Crystal  Symmetry  System  Method  Remark  Result  experiment
In<sub>2</sub>Sb<sub>2</sub>PAs<sub>3</sub>  Pmm2  -  PBEsol  -  volume 22.9 Å³/atom  -
Ca-Ga compound CaGa<sub>2</sub>  P6<sub>3</sub>/mmc  -1% biaxial strain parallel to (0001)  PBEsol  -  lowest optical phonon at the zone centre (negative if imaginary) 107.9 cm⁻¹  -
lead mercury zinc sulfide (PbHg<sub>3</sub>Zn<sub>2</sub>S<sub>6</sub>)  P3m1  -  PW91  doubtful: the gap is so narrow that the bands may be inverted  hole mass (harmonic mean over directions) 0.252 m_e  -
hafnium niobium titanium carbide (HfNb<sub>2</sub>TiC<sub>4</sub>)  C2/m  -1.5% biaxial strain parallel to (100)  LDA  -  density of states within about 0.2 eV of the Fermi level 0.315 states/eV per atom; energy relative to the unstrained cell 9.595 meV/atom; mean in-plane stress, positive in tension -9.614 GPa  -
lithium manganese oxide (LiMnO<sub>2</sub>)  P2/c  at 4 GPa  PBE  -  lattice constant a 2.786 Å; lattice constant b 5.683 Å; lattice constant c 5.350 Å; density 4.312 g/cm³; mean distance to the nearest neighbour 1.940 Å; shortest distance from Li to its first shell of neighbours 2.023 Å  LiMnO2 (orthorhombic, Pmmn) at ambient pressure: density 4.2 g/cm³
ordered SrTe<sub>0.75</sub>Se<sub>0.25</sub>  Pm-3m  -  PBEsol  -  bulk modulus 37 GPa  -
scandium gallium aluminum nitride (Sc<sub>3</sub>Ga<sub>2</sub>AlN<sub>6</sub>)  P3m1  -1.5% biaxial strain parallel to (0001)  PBE  -  strain normal to the (0001) plane 1.418 %  -
indium gallium aluminum nitride (InGaAlN<sub>3</sub>)  Cm  +2.4% [100] uniaxial strain  PET-MAD-S 1.6 (machine-learned potential)  -  volume 12.4 Å³/atom  -